DFT results

Formula, System, Method, Remark, Result
gas-phase oxidative addition Rh(C2H4)Cp + HCl → RhH(C2H4)CpCl, -, CCSD(T)//ωB97X-D3(BJ), the same calculation in ωB97M-V missed its lab check on transition metals' reaction enthalpies, ΔH_rxn at 298 K -134.1 kJ/mol
aqueous [Mo(OH)2(H2O)4]⁺, "octahedral, quartet", ωB97M-V/SMD//B3LYP-D4 with no outer waters, -, HOMO energy -7.944 eV; lowest unoccupied MO energy (orbital may be spatially diffuse) 0.441 eV; continuum solvation free energy ΔG_solv -376.0 kJ/mol; electric dipole moment μ (centre-of-mass origin) 8.28 D
intermediate in the aqueous cleavage of the Si-C bond of Si(OSiH3)3-CH3 (a cluster model of a low-k organosilicate) by OH⁻ with N(CH3)4⁺, "3 further explicit waters, etchant at 1 mol/L, its parts already together, associative path; at this point: adduct", B3LYP-D4/C-PCM, -, internuclear distance of the scissile Si–C bond to the leaving group 1.878 angstrom
amorphous oxide of In and Ga in the atomic ratio 1:2, "O atom (bonded to 1 In and 2 Ga at 1.89 to 2.25 Å), quenched sample no. 2, free of defects", HSE06 on r2SCAN geometries, such values missed their lab check; a learned potential made the glass, C_Q(¹⁷O) -3.23 MHz
an O dangling bond (backed by two Al) with added H near the interface of amorphous Al2O3 on monolayer WSe2, 1.5 Å into the amorphous Al2O3 from interface 1, HSE06+D3(BJ), one site in one model, "net spin moment, q = 0 0.00 μB"
amorphous oxide of In and Zn in the atomic ratio 1:3, "Zn atom (bonded to 4 O; to 5 O without the defect; 2.59 Å from the defect) at interstitial H (charge +1; as a hydroxyl; nearest metals Zn at 2.5 Å, Zn at 2.5 Å, Zn at 2.6 Å, Zn at 2.6 Å and Zn at 2.6 Å)", LAK on r2SCAN geometries, such values missed their lab check; a learned potential made the glass; includes a lasting rearrangement of the glass, C_Q(⁶⁷Zn) -16.2 MHz
amorphous In-Ga-Zn-O (In:Ga:Zn = 5:1:3), "O atom (bonded to 2 In and 1 Zn; 3.10 Å from the defect) at interstitial H (charge -1; as H on metal; nearest metals In at 1.9 Å, In at 2.1 Å, Ga at 2.2 Å, Zn at 3.0 Å and Zn at 3.1 Å)", HSE06 on r2SCAN geometries, such values missed their lab check; a learned potential made the glass; usually not the lowest form at this charge, C_Q(¹⁷O) 4.73 MHz
amorphous oxide of In and Zn in the atomic ratio 5:1, "O atom (bonded to 4 In; 3.98 Å from the defect) at an O vacancy (charge +2; the missing O was bonded to 1 In and 2 Zn; nearest metals In at 2.4 Å, Zn at 2.4 Å, Zn at 2.7 Å, In at 3.6 Å and In at 3.7 Å)", HSE06 on r2SCAN geometries, such values missed their lab check; a learned potential made the glass, C_Q(¹⁷O) -2.38 MHz
anti-CdI2-type Ti2O, r²SCAN geometry, LAK, -, "ρ₀λ product along a (constant mean free path approximation) 20.6 ×10⁻¹⁶ Ω m²; ρλ along the c axis at constant λ 11.3 ×10⁻¹⁶ Ω m²; ρλ product (constant mean free path, from the direction-averaged conductivity) 16.2 ×10⁻¹⁶ Ω m²"
"rearranged form of amorphous Si3N4 with F and NH, after replacing 3.4 N per nm² by 3 F each", lateral cell area of 1.16 nm², r2SCAN+rVV10, "a rebuilt layer, which a real surface needn't reach; one patch of a glass that a learned potential made", mean net atomic charge (Bader) of added F with 1 Si neighbors -0.87 e; mean F-Si bond length for added F bonded to 1 Si 1.583 angstrom
polar orthorhombic (Pca21) HfO2 with Ca on 3.12% of the cation sites and compensating vacancies on 1.56% of the O sites, "(001) film at +2% biaxial strain, one quasi-random Hf31CaO63 cell, uniform polarization reversal with the polar and spacer layers swapping roles", DFT-r2SCAN, not checked against measurements, "polarisation switching barrier 11.4 meV per formula unit; ΔE(reversed − initial), same dopant site occupancy 9.1 meV per formula unit; half the switched polarization along c 40.1 μC/cm2"
CH2CH2CCCHCHC/Ir(211), -, optB88-vdW//rev-vdW-DF2, the same calculation in rev-vdW-DF2 missed its lab check, reaction energy of formation from gaseous CH4 and gaseous H2 5.96 eV
the reaction SiO* → O* + Si* on Mo/Si-terminated tetragonal MoSi2(110), -, r2SCAN+rVV10//rev-vdW-DF2, not checked against measurements, reaction energy with each species adsorbed separately -0.59 eV
gas-phase reaction Zr(CH2SiMe3)Cl3 → ZrCl3 + CH2SiMe3, -, ωB97M-V//PBE0-D3(BJ), not checked against measurements, BDE at 298 K 308.0 kJ/mol; reaction Gibbs free energy at 298 K and 1 bar 251 kJ/mol; reaction Gibbs free energy at 500 K and 1 bar 210 kJ/mol; reaction Gibbs free energy at 700 K and 1 bar 171 kJ/mol
gas-phase dissociative ionization e⁻ + SiF2(NEtMe) → SiF(NEtMe) + F⁺ + 2 e⁻, -, ωB97M-V//ωB97X-D3(BJ), not checked against measurements, thermochemical threshold Eth(0 K) 21.75 eV
pristine Ru(0001), "(2,4-dimethylpentadienyl)(ethylcyclopentadienyl)ruthenium adsorbed on a full inhibitor layer of pyridine (bound by pyridine → pyridine*; 2.5 per nm²), less one molecule per cell,, lateral cell area: 1.57 nm²", transition-state theory on rev-vdW-DF2//r2SCAN+rVV10, not checked against measurements; with estimated vibrations, Arrhenius activation energy of molecular desorption at 250 °C 1.14 eV; base-10 logarithm of the rate constant for desorption of the intact molecule in s⁻¹ at 150 °C 4.4; base-10 logarithm of the rate constant for desorption of the intact molecule in s⁻¹ at 250 °C 7.0; base-10 logarithm of the rate constant for desorption of the intact molecule in s⁻¹ at 350 °C 8.8
aqueous In–P oxidation reaction between H2O2 and the In(OH)2(H2O)–PH2 molecular cluster model of InP, "extra explicit H2O: 3, etchant: 1 mol/L, reaction type: multistep oxidation", ωB97M-V/SMD//B3LYP-D4, this method missed its lab check; includes the metal's uptake of water; the metal may hold too few waters, electronic energy of the fourth transition state relative to the separated reactants (In-O forms) -379.1 kJ/mol; electronic energy of the fourth intermediate relative to the separated reactants (with the bond whole and a new group other than water on the metal after the oxidant has split) -395.2 kJ/mol; electronic energy of the fifth transition state relative to the separated reactants (2 H transfers) -356.8 kJ/mol; electronic energy of the fifth intermediate relative to the separated reactants (with the bond whole and a new group other than water on the metal after the oxidant has split) -364.0 kJ/mol; electronic energy of the sixth transition state relative to the separated reactants (In-P breaks) -342.9 kJ/mol; electronic energy of the post-reaction complex with respect to the separated reactants -409.5 kJ/mol
wurtzite CdSe, "Ag substituting for Cd, chemical potentials referenced to the elemental phases", DFT-HSE06, not checked against measurements, "formation energy ΔEf with the Fermi level at the center of the bandgap 1.81 eV; stable charge state q at midgap EF -1 e; E_f(q = 0, EF = E_VBM) 2.21 eV; E_f(q = -1, EF = E_VBM) 2.60 eV"
the gas-phase dissociation RuEt(CO)2⁺ → RuEt(CO)⁺ (rearranged) + CO, -, ωB97M-V//ωB97X-D3(BJ), not checked against measurements; a ground state's spin is unsure, dissociation energy at 0 K 1.69 eV
R3m-phase InGaZnO4 doped on the Zn site at Al/(Al + Zn) = 25 at.% (3.1×10²¹ Al atoms/cm³), "host crystal with unmixed Ga and Zn layers at its undoped r2SCAN lattice constants, regularly spaced neutral dopants, without spin-orbit effects", LAK on r2SCAN geometries, the same calculation in HSE06 missed its lab check, "m*_opt ∥ c (undoped host, rigid bands, same n) 0.960 m0; optical effective mass normal to c of the undoped host at the same electron density in the rigid-band approximation 0.555 m0"
coherently strained Ni monolayer on Co(0001), -, r2SCAN+rVV10, the added element's arrangement is assumed, E_vac − EF 4.77 eV
the sublimation 1/2 Ga2(C6H12NO)2(Me)4(s) → GaC8H18NO(g) (C6H12NO has SMILES CC([O-])=NC(C)(C)C), "molecular crystal, space group P-1, hypothetical packing copied from the Al analogue", rev-vdW-DF2, this method missed its lab check on differences between like compounds; a free molecule has an imaginary mode; this functional's sublimation energies depend on the pseudopotentials, electronic energy change on sublimation (no vibrational terms) 81.4 kJ/mol; molar sublimation enthalpy Δ_subH_m(298 K) 76.2 kJ/mol
AlH2Cl on Al/Rh-terminated RhAl(110), -, rev-vdW-DF2, this method missed its lab check, "Ead (negative = bound) -3.14 eV; formation energy relative to Al(s), HCl(g) and H2(g) -3.32 eV"
Tc + Tc system (two neutral atoms in free space), "lowest-energy electronic solution found, vs. two non-interacting atoms", scalar-relativistic Hartree-Fock, not checked against measurements, two-body interaction energy at 0.7 Å separation 902.3 eV; two-body interaction energy at 0.8 Å separation 531.3 eV; two-body interaction energy at 0.9 Å separation 310.4 eV; two-body interaction energy at 1 Å separation 184.0 eV; two-body interaction energy at 1.1 Å separation 111.2 eV; two-body interaction energy at 1.2 Å separation 67.61 eV